DFT results

Within HSE06, the (1 1 0) facet of LaNiO2(O2) in P-1, triclinic (O-terminated, with O and LaNi beneath, from the bulk band edges) is found to have an ionization potential of 6.23 eV.
Within r2SCAN+rVV10 with HSE06 band edges, Br(Se) in ordered MgTe0.5Se0.5 in P3m1, trigonal (at the chemical potential limit most favorable to the defect) (remark: further charges may be stable) is found to have a formation energy with Fermi level in mid gap of 0.01 eV.
CaBe2Ge2-type UCo2P2 was studied in r²SCAN, where its states at Fermi level with spin-orbit coupling equals 0.45 per eV per atom.
the Ca3Ir2C(1 3 1) surface in C2/c, monoclinic (Ca3IrC-terminated, with Ir beneath) was studied in r²SCAN, where its tensile surface stress averaged over directions equals 0.9 N/m.
F on O's site in Pb2ZrTiO6 in P4mm (site 1b at 0.5 0.5 0.85) was studied in r2SCAN with HSE06 band edges (remark: further charges may be stable), where its unpaired electrons (charge +1) equals 0.00 and its unpaired electrons (charge 0) equals 1.
the TaMoN(1 0 0) surface in P4/nmm, tetragonal (terminated by half a plane of TaMoN, with TaMoN beneath) was studied in r²SCAN, where its work function equals 3.60 eV.
Within r2SCAN+rVV10, a self-trapped electron in ZrSnS3 in Pnma, orthorhombic (remark: no self-trapped carrier was found) is found to have a trapping energy of 0.00 eV.
Within r²SCAN, the SrPd2Al5(1 0 0) surface in Immm, orthorhombic (SrPd2Al5-terminated, with SrPd2Al5 beneath) is found to have a surface energy of 1.26 J/m².
Within r²SCAN, the Cs2HfF6(01-11) surface in P-3m1, trigonal (terminated by 2 F, with F beneath) is found to have an outer atoms move out from slab middle (F) of -0.09 Å.
Within HSE06, Fe(Zn) in CsTbZnSe3 in Cmcm, orthorhombic (remark: 4f levels left out) is found to have a transition level above valence band (+1/0) of 0.65 eV, a transition level below conduction band (+1/0) of 2.34 eV, a transition level above valence band (0/-1) of 2.23 eV and a transition level below conduction band (0/-1) of 0.75 eV.
Within r2SCAN+rVV10 with HSE06 band edges, Sn(In) in Li2In2SiSe6 in Cc, monoclinic (Wyck. 4a, frac. coords. 0.02 0.4 0.31) is found to have a zero phonon line (hole capture at charge 0) of 1.57 eV, a relaxation energy (hole capture at charge 0) of 0.57 eV, a mean phonon energy (hole capture at charge 0) of 21 meV, a lower bound on the Huang Rhys factor (hole capture at charge 0) of 27.8, a classical barrier to nonradiative capture (hole capture at charge 0) of 0.43 eV and an emission peak if radiative (hole capture at charge 0) of 1.00 eV.
Al(Ti)–Mg(Ti) in anatase (TiO2) was studied in HSE06 (remark: the host may rearrange around Al_Ti–Mg_Ti(+1); a lower state of Al_Ti–Mg_Ti(+1) may be missing; shallow levels aren't counted), where its highest stable charge equals 1 e.
Sn on In's site in AgInS2 in Pna21 was studied in DD-RSH-CAM (remark: further charges may be stable), where its transition level above valence band (+1/-1) equals 2.01 eV and its transition level below conduction band (+1/-1) equals 0.10 eV.
F(S) in HgBeS2 in Pna2_1, orthorhombic (Wyck. 4a, frac. coords. 0.11 0.16 0.6) was studied in r2SCAN with HSE06 band edges, where its transition level above valence band (+1/-1) equals 1.65 eV and its transition level below conduction band (+1/-1) equals 0.93 eV.
Within r2SCAN+rVV10, the CuGa4AlTe8(0 0 1) surface in P-42m, tetragonal (terminated by half a plane of Cu, with 2 Te beneath, from the bulk band edges) is found to have an ionization potential of 5.00 eV.
Within r2SCAN+rVV10, the TbH2Br(0001) surface in R-3m, rhombohedral (Br-terminated, with Tb beneath) (remark: 4f levels left out) is found to have a cleavage energy of 15.8 meV/Å² and a tensile surface stress averaged over directions of 0.0 N/m.
Within r²SCAN, a self-trapped electron in Al4C2SeS in I-4 (remark: no self-trapped carrier was found) is found to have a trapping energy of 0.00 eV.
Within r2SCAN with HSE06 band edges, Cl(O) in Zr(PO4)F in C2/c, monoclinic (Wyckoff position 8f (0.16, 0.01, 0.41), at the chemical potential limit most favorable to the defect) is found to have a formation energy with Fermi level in mid gap of 0.58 eV.
V(O) in LaOS in Cmce, orthorhombic was studied in HSE06, where its transition level above valence band (+2/0) equals 0.38 eV and its transition level below conduction band (+2/0) equals 2.12 eV.
Within HSE06, diffusion of O-site F via O vacancies in rock-salt MgO (triply positive) (remark: The guest and the vacancy have formal charges of one sign, so they may repel, and be kept together only by the definition; this method missed its lab check) is found to have a migration barrier (in all three dimensions) of 1.52 eV.
H(i) in ordered MgGe0.5Si0.5N2 in Pmn2_1, orthorhombic was studied in HSE06, where its transition level above valence band (+1/-1) equals 2.81 eV and its transition level below conduction band (+1/-1) equals 1.16 eV.
Within r2SCAN+rVV10, ZnTi2Sn2O7 in C2/c, monoclinic is found to have an exfoliation energy of 30.7 meV/Å², an exfoliation energy of 95 meV/atom and an exfoliation energy without relaxing the layer of 37.2 meV/Å².
Within r²SCAN, diffusion of Ag-site Zn via Ag vacancies in fcc Ag is found to have a migration barrier (in all three dimensions) of 0.50 eV, a top of the highest hop in which the guest moves of 0.37 eV, an activation energy of diffusion of 1.32 eV, a vacancy formation energy of 0.86 eV and a solute-vacancy binding energy (positive if they attract) of 0.04 eV. Experimentally, Ag (Fm-3m) has an activation energy of diffusion of 41.7 kcal/mol (for Zn).
Within HSE06, the (0001) surface of Mg3Nb6O11 in P-3m1 (ending in Mg over Mg and 3 O, from the bulk band edges) is found to have an ionization potential of 3.95 eV.